First-principles data

Task: estimate the DFT (PBEsol) result for Mg5HgS6 (space group P3m1).
Answer: mean electron effective mass 0.24 electron masses

Q: What does DFT-LDA give for OsSbS (space group P21/c) (+4.5% uniaxial strain along [100])?
A: The mean electron effective mass is 0.69 electron masses.

Task: estimate the DFT (PBEsol) result for theta-Al2O3 (+2% uniaxial deformation along [001], cell otherwise fixed).
Answer: mean electron effective mass 0.37 electron masses

Q: What does DFT (PBEsol) give for a two-dimensional crystal of SnGeSe2 (+1.2% in-plane biaxial strain) (remark: doubtful: the k-points may have missed a band edge, or a crossing of bands)?
A: The mean electron effective mass is 0.50 electron masses.